| Compound | System | Method | ZPE shift of the forward reaction barrier, from the adsorbed state [eV] | ΔZPE of the transition state relative to the separated reactants [eV] | ZPE(adsorbed state before reaction) − ZPE(separated reactants) [eV] | Zero-point energy correction to the reaction energy from the separated reactants to the product [eV] |
|---|---|---|---|---|---|---|
| α-cristobalite SiO2(101) surface with a single-silanol density of 4.9 nm⁻² | reaction O-SiHMe(OEt)* + O3 → O-SiMe(OEt)(OOOH)* (oxidant's insertion; following O-H* + SiHMe(OEt)2 → O-SiHMe(OEt)* + EtOH; the grafted Si is bonded to one O of the surface), 1.63 nm² cell | r2SCAN+rVV10 | -0.06 | -0.03 | 0.03 | 0.19 |